Ga5Al3TeSe7 (space group P3m1) | HSE06+D3 | V/N 26 Å^3/atom
Hf4ZrN4 (space group I4/m) | DFT (r2SCAN) | calculated band gap E_g 0.0 eV
Cs2ScI5 (space group P4/mmm), -0.75% uniaxial strain along [001] | hybrid DFT (HSE06) | calculated band gap E_g 3.1 eV
Ba2Cd4Si3GeO14 (space group Pm) | DFT (r2SCAN) | V/N 16 Å^3/atom
Cr2Ru3Rh3Zn4 (space group Pmmm) | DFT (r2SCAN) (remark: doubtful: it includes the strain energy of another functional's geometry) | ΔH_f -0.1 eV/atom
TaV5C4 (space group P4/m) | BLYP | mean density of states in a window of roughly ±0.2 eV centred on E_F 0.544 states/eV per atom
SrTiH4 (space group R-3m), 8 GPa | hybrid DFT (HSE06) | lowest q = 0 optical phonon frequency ν_opt (minus sign if imaginary) 138.6 cm^-1
Y4InGaN2 (space group P-6m2) | DFT (r2SCAN) | elastic stiffness coefficient c33 165.3 GPa | elastic stiffness coefficient c44 58.29 GPa | Hill-averaged Poisson ratio 0.249 | polycrystalline P-wave velocity 5.402 km s⁻¹ | transverse wave speed c_T in a polycrystalline solid 3.121 km s⁻¹ | Debye temperature (elastic) 376.8 K
Ga6AlN3As4 (space group Imm2) | hybrid DFT (HSE06) | calculated E_g (direct) 0.405 eV
LaAlGeN2O2 (space group P3m1) | MACE-MPA-0 (machine-learned potential) | ΔH_f -1.3 eV/atom
Ga5N3As2 (space group C2) | DFT (r2SCAN) | mean radius of the first coordination shell around the gallium site 2.009 Å
Cs4Au2PBi (space group Amm2) | hybrid DFT (HSE06) | calculated E_g (direct) 1.512 eV | median optical transition energy E_med 3.825 eV